Calculated properties

With hybrid DFT (HSE06), we obtain for CeHf₆N₉ (R3̄) an electronic band gap at the HSE06 level of 1.12 eV.